Calculated properties

## GaAl3Fe8Cr4 in P-43m, No. 215
DFT-PBEsol results
remark: doubtful
cell volume per atom: 11.6 Å³ per atom

## AlSCl in P3m1, No. 156, sheet, 3 layers thick
rev-vdW-DF2 results
energy of cleavage: 0.37 J/m²

## Ba3SrLa2O6 in C2
DFT-r2SCAN results
cell volume per atom: 18.9 Å³ per atom

## Ba8Ca in I4/mmm, (110) surface, 9.0 Å film
r2SCAN+SOC results
remark: doubtful: it includes the strain energy of another functional's geometry
E_surf: 0.32 J/m²